Computed values

compound	space group	system	functional	largest spin moment on one atom [μB]
LaCo3Ni2In	P63/mmc	-	PBE	1.400
AgCuNi2	Amm2, #38	-	PBE	0.249
Al5Ni3Eu2	Ibam, #72	-	PBE+U	6.690
MnCs2F6	Fm-3m, #225	-	PBE0	2.879
IrCdSr3O6	R-3c, #167	biaxially strained by +1.6% in the (0001) plane	HSEsol	0.465
Cr2SeO6	P42/mnm, #136	-	r2SCAN	2.750
InCoF4	P-43m	-	LAK	2.638
VMoSe4	P-6m2, #187	-	rev-vdW-DF2	0.787